First-principles data

| compound | symmetry | system | method | distance from cobalt to the furthest atom in its first coordination sphere [Å] | out-of-plane strain ε⊥ for the (001) orientation [%] |
|---|---|---|---|---|---|
| MnFeCo2Ni | Fmm2 | (001) biaxial strain, ε = -2.4% | DFT-PBEsol | 2.419 | 1.829 |